compound  symmetry  case  functional  result
tetragonal CoPt9Cu2  P4/mmm, No. 123  -  r²SCAN  cell parameter a 3.866 Å; unit-cell parameter c 11.60 Å
monoclinic La2AsSe  C2/c, No. 15  -  r²SCAN  cell parameter a 8.702 Å; b-axis length 17.40 Å; unit-cell parameter c 7.534 Å; crystallographic density Dx 6.151 g/cm^3; average nearest-neighbour interatomic distance 3.046 Å; ∠(a, c) of the conventional cell 125.2 degrees
orthorhombic Ti3ZnN  Cmcm, No. 63  P_N defect, 1 in every 6 substituted  r²SCAN  cell parameter a 3.136 Å; b-axis length 10.59 Å; unit-cell parameter c 8.437 Å; average nearest-neighbor distance at the 6-coordinate dopant site 2.310 Å; per-atom volume change ΔV/V0 3.764 %
chalcopyrite copper aluminum diselenide  I-42d, No. 122  Nb_Cu defect, 1 in every 10 substituted  r²SCAN  cell parameter a 5.656 Å; unit-cell parameter c 10.98 Å; average nearest-neighbor distance at the 4-coordinate dopant site 2.627 Å; per-atom volume change ΔV/V0 1.631 %
M-type LuTaO4  C2/c  Fe substituting for Ta, 1 in 4  r²SCAN  cell parameter a 6.808 Å; b-axis length 10.80 Å; unit-cell parameter c 4.973 Å; average nearest-neighbor distance at the 4-coordinate dopant site 1.796 Å; per-atom volume change ΔV/V0 -1.996 %
Mo2Se3Te  P3m1  Zr substituting for Mo (next to 3 Se and 3 Te), 1 in 8  rev-vdW-DF2  cell parameter a 3.394 Å; unit-cell parameter c 13.24 Å; average nearest-neighbor distance at the 6-coordinate dopant site 2.733 Å; per-atom volume change ΔV/V0 1.805 %
Cd5ZnS6  P31m  Br substituting for S (site 1 of 3), 1 in 18  r²SCAN  cell parameter a 7.155 Å; unit-cell parameter c 6.762 Å; average nearest-neighbor distance at the 4-coordinate dopant site 2.856 Å; per-atom volume change ΔV/V0 2.317 %
LaMo6Se8  R-3  P substituting for Se (4-fold site), 1 in 16  r²SCAN  cell parameter a 9.555 Å; unit-cell parameter c 12.06 Å; average nearest-neighbor distance at the 4-coordinate dopant site 2.528 Å; per-atom volume change ΔV/V0 -0.891 %
hexagonal close-packed nickel  -  Zn_Ni defect, 1 in every 36 substituted  r²SCAN  cell parameter a 2.451 Å; unit-cell parameter c 4.063 Å; average nearest-neighbor distance at the 12-coordinate dopant site 2.478 Å; per-atom volume change ΔV/V0 0.393 %
tetragonal GaAl3P2As2  P-4m2, No. 115  In_Al defect (next to 4 As), 1 in every 12 substituted  r²SCAN  cell parameter a 3.956 Å; unit-cell parameter c 11.19 Å; average nearest-neighbor distance at the 4-coordinate dopant site 2.586 Å; per-atom volume change ΔV/V0 1.344 %
tetragonal CrRhPt14  P4/mmm, No. 123  -  GGA-PBEsol  cell parameter a 5.504 Å; unit-cell parameter c 7.800 Å
La2Ir5Ni5  Pmmm  -  r²SCAN  cell parameter a 4.021 Å; b-axis length 5.274 Å; unit-cell parameter c 8.943 Å
B11 TiAg  -  Cu_Ag defect, 1 in every 16 substituted  r²SCAN  cell parameter a 2.892 Å; unit-cell parameter c 8.117 Å; average nearest-neighbor distance at the 12-coordinate dopant site 2.868 Å; per-atom volume change ΔV/V0 -0.960 %
AgGa3Al  P63mc  -  r²SCAN  cell parameter a 2.971 Å; unit-cell parameter c 22.21 Å
cubic NbRu2Al  Fm-3m, No. 225  Mo_Al defect, 1 in every 8 substituted  r²SCAN  cell parameter a 6.165 Å; average nearest-neighbor distance at the 8-coordinate dopant site 2.691 Å; per-atom volume change ΔV/V0 0.420 %
rhombohedral KBa2O6I  R-3, No. 148  -  r²SCAN  cell parameter a 6.213 Å; unit-cell parameter c 14.61 Å